{"compound": "ordered Hf0.5Ti0.5O2(001) surface", "space_group": "P2_1", "system": "thickness t = 15.1 Å", "method": "MS2", "remark": "doubtful: it includes the strain energy of another functional's geometry", "surface energy [J/m²]": 2.57}